Within HSE06+D3, ErGeSe₃ (R3̄, rhombohedral) (remark: 4f moments left out) is found to have a total magnetic moment per atom of 0.00 Bohr magnetons per atom. Within r2SCAN+rVV10, MgAl2ON2HF (P-3m1) is found to have a total magnetic moment per atom of 0.00 Bohr magnetons per atom. Within DFT (r2SCAN), CuPd₆La₂ (Fm3̄m, cubic) is found to have a total magnetic moment per atom of 0.00 Bohr magnetons per atom. Within r2SCAN+rVV10, Ti₄GaSe₈I (R3m, rhombohedral) (remark: the magnetic order is undecided) is found to have a total magnetic moment per atom of 0.14 Bohr magnetons per atom. Within DFT (r2SCAN), Ta₂ScC₃ (Immm, orthorhombic) is found to have a total magnetic moment per atom of 0.00 Bohr magnetons per atom. Within r2SCAN+rVV10, Zn13Al3 (P-6m2) is found to have a total magnetic moment per atom of 0.00 Bohr magnetons per atom. Within DFT (r2SCAN), ReAuN₂ (R3̄m, rhombohedral) is found to have a total magnetic moment per atom of 0.00 Bohr magnetons per atom. NbCu₂CsS₄ (P222₁, orthorhombic) was studied in r2SCAN+rVV10, where its total magnetic moment per atom equals 0.00 Bohr magnetons per atom. WCo₃N₄ (I4̄2m, tetragonal) was studied in DFT (r2SCAN), where its total magnetic moment per atom equals 0.00 Bohr magnetons per atom. Within hybrid DFT (HSE06), ordered K₀.₅Na₀.₅GaO₂ (P222₁, orthorhombic) is found to have a total magnetic moment per atom of 0.00 Bohr magnetons per atom. CuGeO₃ (P4₂/nmc, tetragonal) was studied in r2SCAN+U+rVV10, where its total magnetic moment per atom equals 0.00 Bohr magnetons per atom. V₄Ba₇O₁₇ (R3̄m, rhombohedral) was studied in hybrid DFT (HSE06), where its total magnetic moment per atom equals 0.00 Bohr magnetons per atom.